First-principles data

Formula  Space group  Case  Functional  Remark  ΔE_f [eV]
Ga6PAs4Sb  Cm  neutral phosphorus-on-arsenic antisite defect (site 2 of 4), 36-atom cell, from the pure elements  hybrid DFT (HSE06)  doubtful: it includes the strain energy of another functional's geometry  -0.04
Hf8C3N2  C2/m  neutral missing hafnium atom (next to 2 C and 1 N), 26-atom cell, from the pure elements  hybrid DFT (HSE06)  doubtful: it includes the strain energy of another functional's geometry  3.74
MnFe14Zn  Cmmm  neutral missing iron atom (site 1 of 6), 32-atom cell, from the pure elements  DFT-PBEsol  -  2.46
La5Ga2Sn  I4/mcm  neutral lanthanum-on-gallium antisite defect, 32-atom cell, from the pure elements  BEEF-vdW  doubtful: it includes the strain energy of another functional's geometry  1.72
BaPd2Ge  P63/mmc  neutral Pd vacancy, 32-atom cell, from the pure elements  AM05  doubtful: it includes the strain energy of another functional's geometry  1.00
Mg2Cd3HgTe6  P3m1  neutral missing magnesium atom (site 2 of 2), 36-atom cell, from the pure elements  DFT (r2SCAN)  -  4.16
ScAlNb2O8  Cm  neutral missing oxygen atom (site 3 of 8), 36-atom cell, from the pure elements  DFT (LDA)  doubtful: it includes the strain energy of another functional's geometry  6.95
YInI6  -  neutral missing iodine atom in a sheet, 32-atom cell, from the pure elements  r2SCAN+D3(BJ)  doubtful: it includes the strain energy of another functional's geometry  2.21